First-principles data

willemite-II silicon nitride [I-43d, #220] by DFT-PBE → energy per atom referenced to the P31c structure 96.87 meV per atom